{"formula": "Nb2TiVO8", "sg": "Cmmm", "case": "(100) surface, 9.9 Å film", "xc": "hybrid DFT (HSE06)", "calculated electronic band gap [eV]": 0.00}
{"formula": "BiAlO3", "case": "(100) film, about 8 Å thick (on the ordered crystal's own axes), with Sc for the outermost Bi", "xc": "hybrid DFT (HSE06)", "calculated electronic band gap [eV]": 3.83}
{"formula": "NiRhV₃Ta₃", "sg": "R3, No. 146", "xc": "LAK", "calculated electronic band gap [eV]": 0.00}
{"formula": "Al₄Ni₃Co₃Ta₂", "sg": "I4/mmm, No. 139", "xc": "N12", "calculated electronic band gap [eV]": 0.00}
{"formula": "BaAs₃", "sg": "P2₁/c, No. 14", "case": "(010) slab, 7.8 Å film", "xc": "hybrid DFT (HSE06)", "remark": "doubtful: the gap is so narrow that the bands may be crossed or inverted", "calculated electronic band gap [eV]": 0.12}
{"formula": "CrAl3", "sg": "P63/mmc", "case": "(0001) surface, 4.5 Å film", "xc": "DFT (r2SCAN)", "calculated electronic band gap [eV]": 0.00}
{"formula": "Al₂InAs₃", "sg": "Pmn2₁, No. 31", "case": "(100) slab, 6.2 Å film", "xc": "rev-vdW-DF2", "calculated electronic band gap [eV]": 0.55}
{"formula": "Y₃Si", "sg": "Pnma, No. 62", "case": "(010) slab, 9.0 Å film", "xc": "hybrid DFT (HSE06)", "calculated electronic band gap [eV]": 0.00}
{"formula": "Zn₄AgAu₃", "sg": "R-3m, No. 166", "case": "(11-20) slab, 4.4 Å film", "xc": "optPBE-vdW", "calculated electronic band gap [eV]": 0.00}
{"formula": "Sn₄AuPt₂", "sg": "R-3m, No. 166", "case": "(10-11) slab, 11.3 Å film", "xc": "hybrid DFT (HSE06)", "calculated electronic band gap [eV]": 0.00}
{"formula": "Al₃CuFe₂", "sg": "P4/mmm, No. 123", "xc": "DFT (PBEsol)", "calculated electronic band gap [eV]": 0.00}
{"formula": "MgRb₂HF₃", "sg": "Immm, No. 71", "case": "(100) slab, 10.1 Å film", "xc": "r²SCAN+rVV10", "calculated electronic band gap [eV]": 4.36}
{"formula": "SnZnPdIr", "sg": "I-4m2, No. 119", "case": "(100) slab, 8.3 Å film", "xc": "DFT (PBEsol)", "calculated electronic band gap [eV]": 0.00}
{"formula": "VNbZr₂N₄", "sg": "P1, No. 1", "xc": "hybrid DFT (HSE06)", "calculated electronic band gap [eV]": 0.00}
{"formula": "TiHf₃S₄Se₄", "sg": "Cm, No. 8", "case": "2D sheet, 2 layers", "xc": "HSE06+D3", "calculated electronic band gap [eV]": 1.01}
{"formula": "GaCuMn", "sg": "P-6m2, No. 187", "case": "(11-20) slab, 6.1 Å film", "xc": "hybrid DFT (HSE06)", "calculated electronic band gap [eV]": 0.00}
{"formula": "Nb₂ZrHfN₄", "sg": "P3m1, No. 156", "case": "(11-20) slab, 6.1 Å film", "xc": "HSEsol", "calculated electronic band gap [eV]": 0.00}
{"formula": "Co₂CaP₂", "case": "(100)-oriented slab, about 8 Å thick (on the ordered crystal's own axes)", "xc": "hybrid DFT (HSE06)", "calculated electronic band gap [eV]": 0.00}
{"formula": "Al₅ZrSc₂", "sg": "I4/mmm, No. 139", "case": "(100) slab, 4.1 Å film", "xc": "hybrid DFT (HSE06)", "calculated electronic band gap [eV]": 0.00}
{"formula": "BiPbAsO₅", "sg": "P-1, No. 2", "xc": "DD-r²SCANH+SOC", "calculated electronic band gap [eV]": 5.02}
{"formula": "TiPt2CuAl2", "sg": "P2/m", "case": "(110) surface, 11.3 Å film", "xc": "DFT (PBEsol)", "calculated electronic band gap [eV]": 0.00}
{"formula": "PdBaO₃", "sg": "P6₃mc, No. 186", "case": "(11-20) slab, 5.7 Å film", "xc": "hybrid DFT (HSE06)", "calculated electronic band gap [eV]": 3.18}
{"formula": "Sn₂Ag₂Ba₃", "sg": "C2/m, No. 12", "xc": "DFT-LDA", "calculated electronic band gap [eV]": 0.00}
{"formula": "Al₃CuNb₂", "sg": "P6₃/mmc, No. 194", "case": "(10-10) slab, 13.3 Å film", "xc": "hybrid DFT (HSE06)", "calculated electronic band gap [eV]": 0.00}